Crystal & Space group & System & Theory & Remark & Result \\
\hline
bare NiSi(010), in the setting Pnma, whose b is the shortest axis & - & surface Ni atom (bonded to 4 Si, and to C and Mo of the adsorbate; 0.1 Å above the adsorbate-free surface's top heavy atom) beside intact adsorbed Mo(CO)6, coverage 0.89 per nm² & RPBE ΔSCF on r²SCAN+rVV10 geometries & its lab check passed, but had no case like this; the thin slab distorts; the surface is metastable, as it has a lower form; its calibration, in a metal, may not carry over; at best metastable, as a reacted form is lower; a bond of the surface opens & BE(Ni 2p3/2) relative to the Fermi edge with single-line experimental calibration 853.12 eV \\
amorphous InGaZnO4 of low density (4.75 g/cm³) & - & O atom (bonded to 1 In, 1 Ga and 1 Zn at 1.86 to 2.05 Å), defect-free, quenched sample 7 & r²SCAN with semicore states & such values missed their lab check; a learned potential made the glass & electric quadrupole coupling constant C_Q of the O-17 nucleus 4.07 MHz \\
H interstitial in amorphous In2O3 & - & mean over samples & HSE06 (relaxed in HSE06) + transition-state theory with r²SCAN prefactors & a learned potential made the glass; the activation energy is too high, to judge by measurements & log10 of the defect diffusivity in cm²/s, charge +1, 100 °C -18.1; log10 of the defect diffusivity in cm²/s, charge +1, 200 °C -14.6; log10 of the defect diffusivity in cm²/s, charge +1, 300 °C -12.3; log10 of the defect diffusivity in cm²/s, charge +1, 400 °C -10.7 \\
the reaction CCHCHCCCHO* + O* → CCHCHCCCO* + OH* on Rh(211) & - & - & harmonic transition-state theory on optB88-vdW//rev-vdW-DF2 & the same calculation in rev-vdW-DF2 missed its lab check on barriers & common logarithm of the rate constant of the forward reaction in s⁻¹ per site, at 200 °C and unit coverages 0.1; common logarithm of the rate constant of the forward reaction in s⁻¹ per site, at 300 °C and unit coverages 2.4; common logarithm of the rate constant of the forward reaction in s⁻¹ per site, at 400 °C and unit coverages 4.0; 300 °C reverse rate constant per site at unit coverages, log10(k/s⁻¹) 2.2 \\
CF3OCF2 + F⁻ channel of DEA to gaseous CF3OCF3 & - & parent molecule: bis(trifluoromethyl) ether & B2GP-PLYP-D3(BJ)//ωB97X-D3(BJ) & not checked against measurements & Eth (thermochemical, 0 K) 1.91 eV \\
surface reaction Ti(NH)Br3_ads → Ti(NH)Br2_ads + Br_ads on TiN(100), N/Ti termination & - & - & r²SCAN+rVV10//rev-vdW-DF2 & this method puts whole depositions too far uphill & ΔE of reaction with adsorbates at infinite separation 0.49 eV \\
Heusler Cu2ZrAl & Fm-3m & (001) top surface, current along [110], single crystal with fully diffuse surfaces & r²SCAN + a Boltzmann size-effect model & not checked against measurements; its bulk resistivity comes from a calculation that missed its lab check & square-wire resistivity at 295 K and 5 nm linewidth 43.2 micro-ohm cm; square-wire resistivity at 295 K and 10 nm linewidth 29.2 micro-ohm cm; square-wire resistivity at 295 K and 20 nm linewidth 22.5 micro-ohm cm \\
reaction Mo((CH3)3CN)2(CH3NCH2)(N(CH3)2)* → Mo((CH3)3CN)2(N(CH3)2)* + CH3NCH2* on Si-terminated tetragonal MoSi2(112) & - & - & harmonic transition-state theory on optB88-vdW//rev-vdW-DF2 & the same calculation in rev-vdW-DF2 missed its lab check on barriers & base-10 logarithm of the forward reaction rate constant in s⁻¹ at 200 °C 10.1; base-10 logarithm of the forward reaction rate constant in s⁻¹ at 300 °C 10.6; base-10 logarithm of the forward reaction rate constant in s⁻¹ at 400 °C 11.0; 300 °C reverse rate constant per site at unit coverages, log10(k/s⁻¹) 0.5 \\
(Zn, Si)-codoped w-GaN with Zn on 8.33% and Si on 8.33% of cation sites & - & (0001) film at -2% biaxial strain, one quasi-random Ga40Zn4Si4N48 cell & DFT (LDA) & not checked against measurements & thickness-extensional coupling factor squared, k_t² 0.7 % \\
TiCp2Me2 adsorbed on hydroxylated α-Al2O3(0001), with 15.3 bridging OH per nm² & - & coverage 0.73 per nm², intact & r²SCAN+rVV10 & - & shortest nonbonded H···H distance between adsorbate and surface 1.88 Å \\
H interstitial in amorphous In-Zn-O (In:Zn = 1:5) & - & 150-atom sample no. 2 & HSE06 (relaxed in HSE06) + transition-state theory with r²SCAN prefactors & a learned potential made the glass; the activation energy is too high, to judge by measurements & Arrhenius Ea of defect diffusivity D, charge +1, 100–400 °C 1.24 eV; log10 D0 (cm²/s), q = +1, 100–400 °C -1.4 \\
a-SiO2 with a surface OH coverage of 4.1 per nm² & - & reaction [C2H3O2]* + Mo(NtBu)2(NMe2)2 → NMe2* + [C2H3O2]Mo(NtBu)2(NMe2) (Mo(NtBu)2(NMe2)2 = bis(tert-butylimido)bis(dimethylamido)molybdenum) at a full inhibitor layer of acetic acid (bound by AcOH + OH* → C2H3O2* + H2O; 3.4 per nm²), less one molecule per cell,, 1.45 nm² cell, gas at 10 Pa & transition-state theory on r²SCAN+rVV10 & not checked against measurements; an unconfirmed saddle; one patch of a glass that a learned potential made; the slab has a lower form; with estimated vibrations & log10 of the frequency factor for reaction of the adsorbed molecule in s⁻¹ at 250 °C 12.4; log10[k(250 °C)/s⁻¹] for the adsorbed precursor state reacting 3.6 \\